First-principles data

Q: What does optB86b-vdW give for ThTc2Si2 (space group I4/mmm, #139) ((001) plane strained biaxially by +1.6%)?
A: The near-Fermi-level density of states (DOS, window half-width ≈ 0.2 eV) is 0.925 states/eV per atom and the ⟨σ_∥⟩ (tension positive) is 1.343 GPa.